Ta₂VN₃ (Amm2, no. 38); r²SCAN; density 12.48 g/cm³; mean distance to the nearest neighbour 2.163 Å; lattice constant a 2.816 Å; lattice constant b 2.890 Å; lattice constant c 14.87 Å; mean distance from the V site to its 6 nearest neighbours 2.152 Å